Computed values

| compound | space group | theory | binding energy of a hydrogen-like donor [meV] | orbital radius of a hydrogen-like donor [Å] | static permittivity that screens a point charge |
|---|---|---|---|---|---|
| MgZn$_3$S$_4$ | Pmn2$_1$ | DFT-r2SCAN | 54.1 | 16.9 | 7.9 |
| Zn$_3$BeS$_4$ | R3m | r2SCAN+rVV10 | 50.2 | 17.4 | 8.2 |
| ZnIn3AsSe4 | P1 | r2SCAN+rVV10 | 13.9 | 47.4 | 10.9 |
| CaPbTe$_2$ | P4/mmm | r2SCAN+rVV10 | 0.8 | 150.8 | 61.5 |
| MgCd$_2$Te$_3$ | Cc | r2SCAN+rVV10 | 23.6 | 33.3 | 9.2 |
| NaBa$_4$B$_3$N$_6$ | Im$\bar{3}$m | DFT-r2SCAN | 35.2 | 12.3 | 16.6 |
| BiScSe$_3$ | Pnma | r2SCAN+rVV10 | 11.3 | 25.5 | 25.1 |
| Zn$_4$SeS$_3$ | R3m | r2SCAN+rVV10 | 35.1 | 23.6 | 8.7 |